Calculated properties

Ni2Al3 (P-3m1), Ni_i center | r²SCAN | point-defect relaxation volume from a 180-site supercell calculation: 2.1 Å3 | nearest defect atom–Al distance: 2.49 angstrom | Q_Bader(Ni), defect atom: -1.51 e
TiSi2 (Cmcm), B on Si's site, the 4c Si site whose nearest neighbor is Si at 2.51 Å | r²SCAN | point-defect relaxation volume from a 216-site supercell calculation: -7.9 Å3 | nearest defect atom–Si distance: 2.35 angstrom | Q_Bader(B), defect atom: -0.85 e
GaN, Be_i center, in the lowest form on its migration path | HSE06 (remark: a rival form or path lies close; not checked against measurements) | ΔV_rel (q = +2, EF = EV): 7.1 Å3 | relaxation volume at charge +2, Fermi level at the bottom of the conduction band: 19.3 Å3
OsSi (Pm-3m), Si_Os center | r²SCAN | point-defect relaxation volume from a 108-site supercell calculation: 1.8 Å3 | Bader charge of the Si antisite atom: 0.18 e
alpha-quartz SiO2 (P3221), C_O–H_i pair, in its lowest form at each charge | HSE06 (remark: not checked against measurements) | relaxation volume in charge state 0: 10.6 Å3
MgO (Fm-3m), Pt on Mg's site, in its lowest form at each charge | r²SCAN (remark: not checked against measurements) | relaxation volume in charge state 0: 7.7 Å3
cubic BN, N_i center, in its lowest form at each charge | HSE06 (remark: not checked against measurements) | ΔV_rel (q = -1, EF = EV): 11.4 Å3 | relaxation volume at charge -1, Fermi level at the bottom of the conduction band: 10.8 Å3 | (dE_f/dε_∥)_min over orientations, (001) biaxial strain, tension positive, q = -1, EF = E_VBM: -600 meV/% | maximum dE_f/dε over defect orientations for biaxial tensile strain in the (001) plane, q = -1, EF at the VBM: -142 meV/% | lowest slope of formation energy vs. tensile strain among defect orientations, uniaxial stress along [110], charge -1, Fermi level at the valence band maximum: -303 meV/% | upper limit over orientations of the formation energy vs. tensile strain slope, uniaxial stress along [110], charge -1, Fermi energy at the valence band edge: -72 meV/%
β-SiC, Ru_Si center, in its lowest form at each charge | HSE06 (remark: not checked against measurements) | ΔV_rel (q = +1, EF = EV): 4.3 Å3 | relaxation volume at charge +1, Fermi level at the bottom of the conduction band: 3.9 Å3 | (dE_f/dε_∥)_min over orientations, (001) biaxial strain, tension positive, q = +1, EF = E_VBM: -92 meV/% | maximum dE_f/dε over defect orientations for biaxial tensile strain in the (001) plane, q = +1, EF at the VBM: -62 meV/% | lowest slope of formation energy vs. tensile strain among defect orientations, uniaxial stress along [110], charge +1, Fermi level at the valence band maximum: -49 meV/% | upper limit over orientations of the formation energy vs. tensile strain slope, uniaxial stress along [110], charge +1, Fermi energy at the valence band edge: -33 meV/%
Al3Nb (I4/mmm), Ni_Al center, the 2b Al site, D022 structure | r²SCAN (remark: it's magnetic in only some functionals) | point-defect relaxation volume from a 256-site supercell calculation: -2.5 Å3 | nearest defect atom–Nb distance: 2.73 angstrom | Q_Bader(Ni), defect atom: -0.79 e | local magnetic moment of the Ni defect atom, positive when parallel to the cell's total moment: 0.56 Bohr magnetons
W (Im-3m), H_i center, most stable site, H next to 4 W | r²SCAN (remark: rough, from a coarse k-mesh) | relaxation volume ΔV_rel: 2.7 Å3
InGaZnO4 (P2/m), W_In–V_Ga pair, with its cations ordered, in its lowest form at each charge | r²SCAN (remark: not checked against measurements) | ΔV_rel (q = +2, EF = EV): 1.9 Å3 | relaxation volume at charge +2, Fermi level at the bottom of the conduction band: 8.2 Å3
GaP (F-43m), Ga-site Tl at the (111) ISF, charge 0 | r2SCAN (VASP) | relaxation volume at a bulk-like site far from the fault plane: 11.6 Å3
CoSi2 (Fm-3m), Zn_Si center | r²SCAN | point-defect relaxation volume from a 192-site supercell calculation: 3.4 Å3 | nearest defect atom–Co distance: 2.37 angstrom | Q_Bader(Zn), defect atom: 0.36 e
W5Si3 (I4/mcm), V_W center, site of multiplicity 4 and symmetry -42m | r²SCAN | point-defect relaxation volume from a 128-site supercell calculation: -7.7 Å3
Ni2Si (Pnma), off-center B on Ni's site, the 4c Ni site whose nearest neighbor is Si at 2.32 Å | r²SCAN | point-defect relaxation volume from a 192-site supercell calculation: 1.0 Å3 | nearest defect atom–Ni distance: 1.93 angstrom | off-center displacement of the B defect atom: 1.17 angstrom | Q_Bader(B), defect atom: -0.30 e
beta-Si3N4 (P63/m), interstitial H, in its lowest form at each charge | r²SCAN (remark: not checked against measurements) | ΔV_rel (q = +1, EF = EV): 2.0 Å3 | relaxation volume at charge +1, Fermi level at the bottom of the conduction band: 4.4 Å3 | strain derivative of the defect formation energy, dE_f/dε, for biaxial tension in the (001) plane, q = +1, EF at the VBM: -74 meV/% | strain coefficient of the formation energy for uniaxial stress along [100], tension positive, charge state q = +1, EF = VBM: -21 meV/%